rev-vdW-DF2 gives ring-C5 adsorbed on Rh(211) (ring-C5: a ring of bare carbon atoms) (remark: the surface itself rearranges) a shortest bond from adsorbate C to surface Rh of 1.86 Å and a longest C-C bond length within the adsorbate of 1.49 Å.

rev-vdW-DF2 gives CH3N(CH2)CH2 adsorbed on Al/Rh-terminated RhAl(110) a shortest bond from adsorbate C to surface Rh of 2.15 Å, a shortest bond from adsorbate N to surface Al of 2.01 Å and a longest C-N bond length within the adsorbate of 1.50 Å.